Crystal & Symmetry & Case & Functional & Result \\
\hline
Ga6N3P2As & Pm & neutral N vacancy (site 3 of 3), 24-atom cell & r2SCAN+D4 & near-Fermi-level density of states (DOS, window half-width ≈ 0.4 eV) 0.130 states/eV per atom \\
Ni$_{5}$Pt$_{3}$GeSi$_{3}$ & Pm & - & rev-vdW-DF2 & near-Fermi-level density of states (DOS, window half-width ≈ 0.4 eV) 0.244 states/eV per atom \\
GaNi$_{3}$Mn(1 1 0) surface & C2/c & slab thickness = 7.8 Å & PBEsol & near-Fermi-level density of states (DOS, window half-width ≈ 0.2 eV) 0.888 states/eV per atom; spin polarization near E$_{F}$ -6.97 %; largest atomic spin magnetic moment 3.489 μB \\
Pt$_{3}$TaSe$_{6}$Te$_{2}$ & P3m1 & neutral point defect $\mathrm{Te_{Pt}}$ (site 3 of 3), 36-atom simulation cell & HSE06+D3(BJ) & near-Fermi-level density of states (DOS, window half-width ≈ 0.4 eV) 0.267 states/eV per atom \\